DFT results

## diamond cubic Si (Fd-3m, cubic), Cd_i, q = +2
r²SCAN results
remark: such values missed their lab check; one k-point can split like atoms by about 0.3 eV; the frozen core may make Si's shifts 10 to 20% too large
initial-state contribution to the Si 2p XPS binding-energy shift from the pristine crystal, averaged over 4 atoms 2.5 Å from the defect centre: 1.13 eV
initial-state contribution to the Si 2p XPS binding-energy shift from the pristine crystal, averaged over 6 atoms 2.8 Å from the defect centre: 0.92 eV
initial-state contribution to the Si 2p XPS binding-energy shift from the pristine crystal, averaged over 5 atoms 4.5 Å from the defect centre: 0.53 eV

## quartz (O2Si) (P3221, trigonal), P_O, q = -1
r²SCAN results
remark: such values missed their lab check; the frozen core may make Si's shifts 10 to 20% too large
initial-state Si 2p core-level binding-energy shift relative to the perfect crystal (single atom 2.1 Å from the defect center, lower value of the 2 inequivalent sites at that distance): -1.76 eV
initial-state Si 2p core-level binding energy shift relative to the pristine crystal for an atom 2.1 Å from the defect center (higher value of 2 inequivalent site types at that distance): -1.67 eV
initial-state ΔBE(Si 2p) vs. defect-free crystal (single atom at r = 3.0 Å from defect center): -0.71 eV
initial-state ΔBE(Si 2p) vs. defect-free crystal (single atom at r = 3.4 Å from defect center): -0.82 eV

## sinoite (N2OSi2), V_Si, q = -4
r²SCAN results
remark: such values missed their lab check; the frozen core may make Si's shifts 10 to 20% too large
initial-state ΔBE(Si 2p) vs. defect-free crystal (single atom at r = 4.0 Å from defect center): -3.11 eV
initial-state ΔBE(Si 2p) vs. defect-free crystal (single atom at r = 4.2 Å from defect center): -3.00 eV
initial-state ΔBE(Si 2p) vs. defect-free crystal (single atom at r = 4.5 Å from defect center): -3.17 eV

## zinc-blende Si0.5Ge0.5, N_Si, chemically ordered alloy, defect charge +1
r²SCAN results
remark: such values missed their lab check; one k-point can split like atoms by about 0.3 eV; the frozen core may make Si's shifts 10 to 20% too large
initial-state contribution to the Si 2p XPS binding-energy shift from the pristine crystal, averaged over 12 atoms 3.8 Å from the defect centre: 0.29 eV

## 4H-CSi, O_C–O_C complex, 4H structure, charge state +2, at the carbon site coordinated by 4 silicon atoms at 1.88 to 1.90 Å
r²SCAN results
remark: such values missed their lab check; the frozen core may make Si's shifts 10 to 20% too large
initial-state ΔBE(Si 2p) vs. defect-free crystal (single atom at r = 3.9 Å from defect center): 0.33 eV

## beta-N4Si3, O_i–C_Si complex, q = -2
r²SCAN results
remark: such values missed their lab check
initial-state Si 2p core-level binding-energy shift relative to the perfect crystal (single atom 3.6 Å from the defect center, lower value of the 2 inequivalent sites at that distance): -0.80 eV
initial-state Si 2p core-level binding energy shift relative to the pristine crystal for an atom 3.6 Å from the defect center (higher value of 2 inequivalent site types at that distance): -0.65 eV
initial-state ΔBE(N 1s) vs. defect-free crystal (single atom at r = 3.8 Å from defect center): -0.81 eV
initial-state ΔBE(Si 2p) vs. defect-free crystal (single atom at r = 4.0 Å from defect center): -1.88 eV
initial-state ΔBE(N 1s) vs. defect-free crystal (single atom at r = 4.1 Å from defect center): -1.22 eV
initial-state ΔBE(Si 2p) vs. defect-free crystal (single atom at r = 4.2 Å from defect center): -1.91 eV